First-principles data

compound	case	method	remark	result
H/Si(110) at a coverage of one H on every top-layer Si atom	etch step (*Si)(*SiH)2SiH + HCl(g) → (*Si)(*SiH)2SiCl + H2(g) (HCl replacing H), computational cell spanning 1.25 nm² in the surface plane	transition-state theory on HSE06-D3(BJ)//r²SCAN+rVV10 with a CCSD(T) cluster correction	r2SCAN+rVV10 missed its lab check on barriers	log₁₀[r(1 Torr, 25 °C)/s⁻¹] for reaction from the gas phase (r per free site) -22.7; log₁₀[r(1 Torr, 250 °C)/s⁻¹] for reaction from the gas phase (r per free site) -11.5; log₁₀[r(1 Torr, 600 °C)/s⁻¹] for reaction from the gas phase (r per free site) -5.3; log10 k (k in s⁻¹, reaction from the adsorbed state, 25 °C) -15.6
α-cristobalite SiO2(101) with 4.9 F per nm²	ligand transfer F* + AlCl(CH3)2 → CH3* + AlFCl(CH3), which hands CH3 to a top Si atom (originally bonded to 3 O and 1 F), 1.63 nm² cell	transition-state theory on ωB97M-V//r²SCAN+rVV10 with a CCSD(T) cluster correction	r2SCAN+rVV10 missed its lab check on barriers; a higher saddle may lie on the way	log10 of the rate of passing over the activation barrier in s⁻¹ per available site, gas reactant at 1 Torr, 150 °C -6.7; log10 of the rate of passing over the activation barrier in s⁻¹ per available site, gas reactant at 1 Torr, 250 °C -5.5; log10 of the rate of passing over the activation barrier in s⁻¹ per available site, gas reactant at 1 Torr, 350 °C -4.8; log10 of the surface reaction rate constant in s⁻¹ at 150 °C, from the adsorbed state -0.4; log10 of the surface reaction rate constant in s⁻¹ at 250 °C, from the adsorbed state 1.8; log10 of the surface reaction rate constant in s⁻¹ at 350 °C, from the adsorbed state 3.3